Computed values

interstitial H in loosely packed, low-density amorphous InGaZnO4 (4.75 g/cm³), q = -1, hydroxyl site: O coordinated by Zn (2.00 Å), Zn (2.01 Å), Zn (2.06 Å), next O 1.73 Å away from H / DFT-r2SCAN (remark: a learned potential made the glass; this method's wavenumbers just missed their lab check) / ω(O-H), harmonic stretch: 3046 cm^-1 / r(O–H): 0.998 Å / Bader charge of the hydrogen atom: 0.60 e